First-principles data

Q: What does r²SCAN give for Mg at the Σ11 (113)[1-10] symmetric tilt grain boundary in fcc Al (substituting for Al 2.5 Å from the boundary plane, one solute atom per 0.93 nm²) (remark: this method missed its lab check)?
A: The segregation energy from a substitutional site in bulk Al (negative if bound) is 0.01 eV.